DFT results

1. initially bare Si0.5Ge0.5(100), with buckled dimers (p(2×2)), after adsorbing 1.6 O per nm², 1.23 nm² cell: r²SCAN+rVV10 (remark: a rebuilt layer, which a real surface needn't reach; from a provisional projection; one random arrangement of the alloy) mean O-Si ICOHP (added O bonded to 3 Si, with at least one of those over 0.6 Å above it) -5.74 eV, mean O-Si bond order ICOBI (added O bonded to 3 Si, with at least one of those over 0.6 Å above it) 0.55